Calculated properties

When tetragonal ordered Hf₀.₇₅Zr₀.₂₅O₂ (I4̄2m, no. 121) (+3% biaxial strain parallel to (100)) is calculated with DFT (PBE), the cell parameter along the c axis is 10.82 angstrom, the density is 8.734 g/cc, the average nearest-neighbour interatomic distance is 2.072 angstrom, the minimum first-shell coordination distance d_min of Zr is 2.082 angstrom, the distance from zirconium to the furthest atom in its first coordination sphere is 2.082 angstrom and the out-of-plane strain normal to (100) is -1.028 %.
When MnOsSn (P63/mmc) is calculated with DFT (PBEsol) (remark: doubtful), the cell parameter along the c axis is 5.400 angstrom.